a-InGaZnO4 model prepared by cooling at 3 K/ps, interstitial H (charge 0; as H on metal; nearest metals Zn at 1.8 Å, Zn at 2.1 Å, In at 2.6 Å, Zn at 2.8 Å and In at 3.1 Å)
functional: r2SCAN
remark: not checked against measurements; a learned potential made the glass; the structure isn't a minimum in HSE06; this form is never the stable one in HSE06
root-mean-square width of the entire electron spin resonance spectrum arising from indium, gallium and hydrogen hyperfine interactions: 20.5 mT
standard deviation of the complete electron paramagnetic resonance line shape from hyperfine coupling to all indium, gallium and hydrogen nuclei but the single largest contributor: 8.1 mT
spin PR (fraction of the ~170-atom supercell): 0.033